Computed values

Be1 Cd3 Mg2 Te6 (P3m1), -1.5% (0001) biaxial strain / HSE / calculated VBM–CBM gap: 1.94 eV
RbPH (P1) / GGA-PBEsol / calculated VBM–CBM gap: 1.79 eV
Al1 Ga7 Se7 Te1 (P3m1), at a pressure of 4 GPa / GW (G0W0 from r2SCAN) / calculated VBM–CBM gap: 1.34 eV
C2 Cr1 Mo2 N2 W1 (P-3m1) / MACE-MPA-0 (machine-learned potential) / atomic volume: 9.7 Å3/atom